Calculated properties

Task: estimate the r²SCAN result for Al2CdSeTe3 (P1) (+3% uniaxial strain along [010]).
Answer: lattice parameter a 6.103 angstrom, lattice parameter b 6.363 angstrom, c 7.167 angstrom, ρ 4.703 g cm⁻³, mean nearest-neighbor separation 2.552 angstrom and minimum distance from Te to its nearest neighbors 2.631 angstrom

Task: estimate the optB86b-vdW result for Pb2Sn2SSe2Te (Pmm2).
Answer: E_form -0.48 eV atom⁻¹